Simulation summary

[TM] α-tellurium(IV) oxide [P41212] (remark: doubtful: it includes the strain energy of another functional's geometry): E_f = -1.2 eV atom⁻¹ [observed: formation enthalpy = -77.69 kcal/mol (298 K)]
[BEEF-vdW] ZrTi2Fe3 [P4/mmm] (remark: doubtful: it includes the strain energy of another functional's geometry): E_f = -0.3 eV atom⁻¹
[PET-OMat-S (machine-learned potential)] Ti2Pd2Sn [R-3m]: E_f = -0.5 eV atom⁻¹
[BLYP] Ca2IrZn6 [P-3m1] (remark: doubtful: it includes the strain energy of another functional's geometry): E_f = -0.4 eV atom⁻¹
[optPBE-vdW] SrAg2Te2 [C2/c] (remark: doubtful: it includes the strain energy of another functional's geometry): E_f = -0.7 eV atom⁻¹
[DFT-PBEsol] NbSn2 [I4/mcm]: E_f = -0.2 eV atom⁻¹
[DFT-r2SCAN] Y3Au2Al7 [R-3m]: E_f = -0.7 eV atom⁻¹
[DFT-HSE06] Sc4AsTe4 [I4/m]: E_f = -1.4 eV atom⁻¹
[DFT-PBEsol] SrN [C2/m]: E_f = -0.6 eV atom⁻¹
[PET-MAD-S 1.6+D3(BJ) (machine-learned potential)] Sn4GeS4Se6 [Cm]: E_f = -0.4 eV atom⁻¹
[DFT (LDA)] YSc2Al2N5 [C2/m] (remark: doubtful: it includes the strain energy of another functional's geometry): E_f = -2.1 eV atom⁻¹
[DFT-r2SCAN] BaCu2InSeS3 [Cm]: E_f = -0.9 eV atom⁻¹
[DFT (LDA)] TaRuCoZn [F-43m] (remark: doubtful: it includes the strain energy of another functional's geometry): E_f = -0.3 eV atom⁻¹
[WC] ordered Ta5Ge2.5Si0.5 [I422] (remark: doubtful: it includes the strain energy of another functional's geometry): E_f = -0.4 eV atom⁻¹
[PET-OMat-S (machine-learned potential)] CaCu2Si [R-3m]: E_f = -0.3 eV atom⁻¹
[PET-OMat-S (machine-learned potential)] ordered Ta0.75Nb0.25B [Pm-3m]: E_f = -0.7 eV atom⁻¹
[DFT-PBEsol] FeCo2Al8 [Immm] (remark: not the ground state): E_f = -0.3 eV atom⁻¹
[vdW-DF2] Sr2IrGe [R3m] (remark: doubtful: it includes the strain energy of another functional's geometry): E_f = -0.5 eV atom⁻¹
[N12] Ta2NbW2Mo [I4mm]: E_f = -0.1 eV atom⁻¹
[MACE-MPA-0 (machine-learned potential)] LaPdAgSn2 [P4/nmm]: E_f = -0.7 eV atom⁻¹
[DFT-r2SCAN] HfPd4Al3 [R-3m]: E_f = -0.8 eV atom⁻¹
[PET-OMat-S (machine-learned potential)] Sc4PdGa3 [P4/mmm]: E_f = -0.7 eV atom⁻¹
[PET-OMat-S (machine-learned potential)] ZrTi2V2N5 [I4/mmm]: E_f = -1.4 eV atom⁻¹
[DFT-PBEsol] VPt3Zn2 [P4/mmm]: E_f = -0.6 eV atom⁻¹